Calculated properties

palladium (Fm-3m, no. 225), interstitial P diffusion, at the highest saddle for diffusion in three dimensions, P next to 6 Pd by DFT (r2SCAN) (remark: run without spin, though r2SCAN would give the crystal moments) -> shortest P-Pd interatomic distance 2.06 Å, P offset from the nearest ideal Pd position 1.38 Å, P hop length 2.77 Å